DFT results

| compound | symmetry | case | functional | result |
|---|---|---|---|---|
| orthorhombic Ge<sub>2</sub>Te<sub>2</sub>Y<sub>5</sub> | Cmce | - | r2SCAN meta-GGA | ratio of the second-largest to the largest principal plasma energy 0.98; α<sub>sol</sub> (flat surface) 56 %; visible light transmittance of a film 200 nm thick 0.00 %; localised surface plasmon Q factor (−ε<sub>1</sub>/ε<sub>2</sub>) for 555 nm light 0.00; R at 555 nm 38 %; reflectance contrast between polarisations at 555 nm 3 points |
| Cu3AsS3 | R3c | temperature: 600, bands: hse06, carriers: electrons, doping: 19 | phonons at Γ and the response to a field (r2SCAN+rVV10) | static dielectric constant used in AMSET 11.6; effective polar optical phonon energy ħω_po 17 meV |
| orthorhombic B<sub>6</sub>GeSi | Imma | - | HSE06 hybrid DFT | average volume per atom 10.3 Å3/atom |
| triclinic BrClCsInO<sub>3</sub>Te | P-1 | - | HSE06 hybrid DFT | calculated bandgap energy 4.42 eV |
| KBa2CrMo2O9 | P-3m1 | double counting: following, bands: r2scan, kelvin: 600 | r2SCAN+DMFT at 600 K | relative change in ρ at one-tenth of the assumed scattering rate 48 % |
| orthorhombic LiO<sub>4</sub>RhTi | Imma | - | r2SCAN meta-GGA | G 56 GPa; E 148 GPa |
| monoclinic Ca<sub>2</sub>FGa<sub>2</sub>GeInO<sub>12</sub>Si<sub>2</sub> | P2<sub>1</sub>/m | - | r2SCAN meta-GGA | vertical energy gap from the conduction band edge to the next band up 1.67 eV; closest approach in energy of the top valence band to the next lower band around the VBM 0.01 eV; hole effective mass in the lightest direction 1.58 m_0; maximum eigenvalue of the hole effective-mass tensor 12.45 m_0; magnitude of the exchange splitting of the valence band edge 0.00 eV; splitting between the top two valence bands at the VBM 0.21 eV |
| monoclinic Be<sub>3</sub>O<sub>8</sub>V<sub>2</sub> | C2 | - | HSEsol | magnetic moment per atom 0.00 μ_B/atom |
| tetragonal HgK<sub>2</sub>SnTe<sub>4</sub> | I-42m | - | HSE06 hybrid DFT | calculated smallest direct band-gap energy E<sub>g</sub>,dir 1.36 eV |
| monoclinic C<sub>3</sub>Ti<sub>5</sub>Zr | C2/m | - | r2SCAN meta-GGA | ρ(300 K) 41.8 μΩ-cm |
| triclinic In2GaAlSiTe4 | No. 1 | temperature: 300 | r2SCAN+rVV10 | highest principal lattice thermal conductivity (LTC) at 300 K from an r2SCAN phonon BTE calculation 4.93 W m⁻¹ K⁻¹; isotropic average of the lattice thermal conductivity tensor at 300 K without isotopic disorder (phonon Boltzmann equation, r2SCAN meta-GGA) 4.48 W m⁻¹ K⁻¹; 4ph scattering rate Γ<sub>4ph</sub> normalised by the total rate for heat-carrying modes at 300 K (BTE with r2SCAN force constants) 8.4 %; phonon mean-free-path at a normalised accumulated thermal conductivity of 0.5 at 300 K (Peierls–Boltzmann equation, r²SCAN) 111.5 nm; κ<sub>ph</sub>,a (300 K, r2SCAN BTE) 4.27 W m⁻¹ K⁻¹; component of the lattice thermal conductivity tensor along b at 300 K (DFT-r2SCAN, BTE) 4.20 W m⁻¹ K⁻¹ |
| trigonal ScNbMoC3 | P3m1 | - | GGA-PBEsol | magnetic moment per atom 0.00 μ_B/atom |
| B19 MoRh | - | - | r2SCAN meta-GGA | magnetic moment per atom 0.00 μ_B/atom |
| MgCdSb2 | P212121 | - | r2SCAN meta-GGA | G 21 GPa; E 54 GPa |
| ZnBeSi2N4 | I-4 | (102) surface | r2SCAN meta-GGA | surface energy γ 2.51 J/m^2 |
| KAl11O17 | P63/mmc | - | HSE06 hybrid DFT | calculated bandgap energy 6.73 eV |
| α-C<sub>3</sub>Mg<sub>2</sub> | - | - | r2SCANh | magnetic moment per atom 0.00 μ_B/atom |
| orthorhombic AlAs<sub>2</sub>BrRb<sub>2</sub>Zn | Cmme | - | r2SCAN meta-GGA | average volume per atom 27.8 Å3/atom |
| rhombohedral CaHf<sub>3</sub>Lu<sub>4</sub>N<sub>8</sub> | R-3m | - | r2SCAN meta-GGA | incompressibility 213 GPa |
| rhombohedral AsInTeZn | R3m | - | HSE06 hybrid DFT | calculated bandgap energy 1.02 eV |
| triclinic MoNaO<sub>6</sub>V | P1 | - | at 0 K, r2SCAN+rVV10 | maximum clamped Pockels coefficient r^S 82.45 pm/V; maximum clamped electro-optic figure of merit n³r 1075.9 pm/V; clamped (n³r/ε)_max with ε along the field 24.08 pm/V |
| hexagonal Mg<sub>2</sub>N<sub>2</sub>Zn | P6<sub>3</sub>/mmc | - | r2SCAN meta-GGA | theoretical density 3.88 g/cm^3; energy above the lowest-energy combination of other phases 9 meV atom⁻¹; E<sub>coh</sub> 3.56 eV atom⁻¹ |
| trigonal BC<sub>2</sub>Ta<sub>3</sub> | P-3m1 | - | r2SCAN meta-GGA | theoretical density 14.01 g/cm^3; energy above the lowest-energy combination of other phases 67 meV atom⁻¹; E<sub>coh</sub> 8.23 eV atom⁻¹; Fermi-level density of states 0.30 per eV per atom |
| trigonal As<sub>2</sub>NiO<sub>6</sub> | P-31m | - | r2SCAN+U+rVV10 | G 100 GPa; E 254 GPa |